[HSE06 on r²SCAN geometries] a-InGaZnO₄ obtained at a quenching rate of 270 K ps⁻¹, In atom (neighbours O at 2.04, 2.06, 2.08 and 2.14 Å; nearest metal Ga at 2.87 Å; 2.43 Å from the defect) at an O vacancy (charge +2; the missing O was bonded to 2 In and 1 Ga; nearest metals Ga at 1.9 Å, In at 2.4 Å, In at 2.6 Å, Ga at 3.5 Å and Ga at 3.5 Å) (remark: such values missed their lab check, which had only other elements; a learned potential made the glass): ¹¹⁵In quadrupolar coupling constant C_Q = 302 MHz, EFG tensor asymmetry = 0.62
[r²SCAN with semicore states] non-crystalline In₂O₃, In atom (bonded to 5 O at 2.06 to 2.27 Å), undefected host, quenched structure no. 3 (remark: such values missed their lab check, which had only other elements; a learned potential made the glass): ¹¹⁵In quadrupolar coupling constant C_Q = -182 MHz